Simulation summary

Calculations on diffusion of the interstitial H along the coincidence interface of RhAl(110) with O-terminated α-quartz SiO2(0001) (10:6 coincidence cell, rotation angle 0°, SiO2 strained by 0.9% and -1.1%) with RPBE (remark: the same calculation in r2SCAN missed its lab check; an idealized interface; metastable, as the host can rebuild around the defect) yield a defect formation energy at the boundary minus that of the same defect in bulk RhAl of -1.82 eV.